Calculations on an O atom (bonded to 2 Si at 1.60 to 1.63 Å with an angle of 148°; 4.4 Å into the amorphous SiO2 from the electrode's outer plane) in a stack of amorphous HfO2 and amorphous SiO2 between TiN(001) electrodes with 1.7 more O per nm² with r2SCAN (remark: one small model of the interface) yield a Bader charge of O (ground state) of -1.68 e and a gain of electrons on the atom with a core hole (in the bands within about 1 eV of the Fermi level) of 0.00.

With PBEsol+SOC + Landauer transport, we obtain for the asymmetric Σ3 (22-1)/(001)[1-10] tilt grain boundary in CsCl-type IrAl (remark: the same calculation in r2SCAN missed its lab check on pure metals' clean boundaries; may not be converged) a specific resistance of 9.40 fΩ m², a mean electron reflection probability (incident from the (22-1) grain) of 74.1 %, a mean electron reflection probability (incident from the (001) grain) of 75.3 % and a Landauer conductance per area of 0.07946 ×10¹⁵ S/m².

Calculations on the aqueous-phase deprotonation reaction C4H8NO4⁺ → C4H7NO4 + H⁺ (ligand, in any protonation state: iminodiacetate) with PBE0-D3(BJ)/SMD//B3LYP-D4 with 12 explicit outer waters (remark: the method's mean absolute error on like measurements is 1.6 log units) yield a pKa at 25 °C of 0.0.

With LAK ΔSCF on r2SCAN geometries, we obtain for a Zn atom (neighbours O at 1.94, 2.00 and 2.00 Å; H at 1.93 Å; nearest metal In at 3.09 Å; 1.93 Å from the defect) at an O vacancy holding one H (charge +1; as H on metal; the missing O was bonded to 2 In and 2 Zn; nearest metals Zn at 2.0 Å, In at 2.1 Å, In at 2.4 Å, Zn at 2.6 Å and Zn at 3.1 Å) in amorphous multicomponent oxide with In, Ga and Zn cations in a mole ratio of 3:1:1 (remark: not checked against measurements; a learned potential made the glass; without the cell's charged background, about 0.2 eV higher per unit of positive charge) a core-level Zn 2p binding-energy shift (relative to its element's mean in the defect-free film) of 0.29 eV.

With optB88-vdW on rev-vdW-DF2 geometries, we obtain for an ordered monolayer of the amine C4H11N (R-NH2 → RNH2*, R = butyl) on bare monoclinic HfO2(-111) (4.58 molecules per nm², 2 per cell) (remark: not checked against measurements) a reaction energy per molecule (from the uncoated surface and the gas, negative if favourable) of -1.54 eV.

Calculations on Sn at the coincidence heterointerface of Cu(111) on Si-terminated 3C-SiC(111) (one solute atom per 0.72 nm², matched at 13:9 surface cells, rotated by 13.9°, SiC strained by -1.4% and -1.4%) with r2SCAN (remark: not checked against measurements; an idealized interface, with no sites tried inside the SiC; the conductor would break within itself first) yield a free-surface segregation energy from a substitutional site in bulk Cu (negative if bound) (solute on the Cu fracture surface) of -1.50 eV.

With B3LYP-D4/C-PCM, we obtain for the second transition state in the aqueous oxidation of the Si-Si bond of SiH(OSiH3)(SiH3)-SiH3 (a cluster model of silicon's native oxide) by peracetic acid (3 further explicit waters, etchant at 1 mol/L, multistep oxidation; at this point: Si-O forms, Si-Si breaks and O-O breaks) a Si-Si distance (bond to the leaving group) of 2.412 Å and a magnitude of the imaginary frequency of 430 cm-1.

With PBE0-D3(BJ)/SMD//B3LYP-D4, we obtain for the OH⁻ pathway for Si–O cleavage of the SiO_xN_y model cluster Si(NHSiH3)2(OH)-OSiH3 in water (3 further explicit waters, etchant at 1 mol/L, associative path) (remark: this method missed its lab check) a Gibbs energy of the reactant complex relative to the separated reactants (25 °C) of -1.3 kJ/mol, a Gibbs energy of the first transition state relative to the separated reactants (Si-O forms, 25 °C) of 43.3 kJ/mol, a Gibbs energy of the intermediate relative to the separated reactants (adduct, 25 °C) of 10.5 kJ/mol, a Gibbs energy of the second transition state relative to the separated reactants (Si-O breaks, 25 °C) of 40.7 kJ/mol and a Gibbs energy of the product complex relative to the separated reactants (25 °C) of -8.1 kJ/mol.

With r2SCAN+SOC + Boltzmann transport with a constant relaxation time, we obtain for orthorhombic BaPd (Cmcm, no. 63) (r2SCAN structure, axes a < c < b) (remark: the same calculation in r2SCAN missed its lab check on Hall coefficients for a constant mean free path; the mean Hall coefficient's sign depends on the scattering that is assumed; so anisotropic that a polycrystal's value can lie far from the mean) an ordinary weak-field Hall coefficient at 295 K (negative if electron-like) (field along a) of 12.9 ×10⁻¹⁰ m³/C, an ordinary weak-field Hall coefficient at 295 K (negative if electron-like) (field along b) of 35.4 ×10⁻¹⁰ m³/C, an ordinary weak-field Hall coefficient at 295 K (negative if electron-like) (field along c) of -99.0 ×10⁻¹⁰ m³/C and an ordinary weak-field Hall coefficient at 295 K (negative if electron-like) (averaged over directions) of -16.9 ×10⁻¹⁰ m³/C.

Calculations on the gas-phase reaction SnMe3(NEt2) → SnMe2(NEt2) + Me with PBE0-D3(BJ) yield a bond dissociation enthalpy at 298 K of 268.3 kJ/mol and a reaction entropy at 298 K and 1 bar of 164 J/(mol K).

Calculations on aqueous [MoCl(OH)5]²⁻ (octahedral, triplet) with B3LYP-D4/C-PCM with no outer waters yield a O-H bond length of the most positive H of 0.969 Å, a zero-point energy of 168.4 kJ/mol and a coordination number of Mo of 6.

With scalar-relativistic PBE0, we obtain for an isolated neutral Sc–Hf atom pair (lowest electronic state found, spin-unrestricted) (remark: unlike r2SCAN's) a net number of unpaired spins (0.8 Å apart) of 1.